[r2SCAN] BaCu5S4 [Cm, no. 8]: formation energy = -0.69 eV/atom
[r2SCAN] KZr3Se4 [P-6m2, no. 187]: formation energy = -1.53 eV/atom